Simulation summary

Within HSE, La on Ta's site in ferroelectric LiTaO3 (R3c) is found to have a shortest La–O separation, defect charge +4 of 2.23 Å, a La displacement from the ideal lattice site, charge state +4 of 0.42 Å, a shortest La–O separation, defect charge +2 of 2.17 Å, a La displacement from the ideal lattice site, charge state +2 of 0.34 Å, a shortest La–O separation, defect charge -2 of 2.23 Å and a La displacement from the ideal lattice site, charge state -2 of 0.19 Å.

Within optB88-vdW//rev-vdW-DF2, the reaction CHCHCHCHCHCH* + O* → CHCHCHCHCHC* + OH* on Rh(111) (remark: not checked against measurements) is found to have an energy of reaction with all species adsorbed separately of 0.17 eV.

A Cl atom (bonded to Ta; Cl-Ta 2.25 Å) of intact adsorbed TaCl5 on H-terminated Si(100)-(2×1) (one H per dimer atom) (coverage 0.85 per nm²) was studied in r2SCAN ΔSCF on r2SCAN+rVV10 geometries (remark: not checked against measurements), where its ΔE$_{b}$(Cl 2p3/2) relative to the Ta-bound Cl site in an isolated TaCl$_{5}$ molecule (2.27 Å from its non-H neighbor) equals -1.67 eV, its initial-state part of the Cl 2p3/2 shift (relative to Cl bonded to Ta in gaseous TaCl5, 2.27 Å from its heavy neighbour) equals -0.28 eV and its final-state (screening) part of the Cl 2p3/2 shift (relative to Cl bonded to Ta in gaseous TaCl5, 2.27 Å from its heavy neighbour) equals -1.39 eV.

the aqueous cleavage of the Ga-Sb bond of GaCl2(H2O)-SbH2 (a cluster model of GaSb) by HF (3 further explicit waters, etchant at 1 mol/L, a path on which the metal first binds the new group) was studied in ωB97M-V/C-PCM//B3LYP-D4 (remark: this method missed its lab check; the change with temperature is unreliable; the metal has fewer neighbors than in many solids, so may react far more easily than its film; the metal may hold too few waters; ωB97M-V's barriers on metals are below measured ones), where its log10 of the reaction rate per bond in 1/s from the Eyring equation at 80 °C with 1 M etchant equals -2.1.